[r2SCAN] tetragonal Sc₂HfPt₉ (P4/mmm, no. 123): Fermi-level density of states = 0.55 per eV per atom
[r2SCAN] CrMnRu4Ga2 (P4/mmm), 99Ru Mössbauer spectrum: Ru isomer shift relative to Ru metal = -0.33 mm/s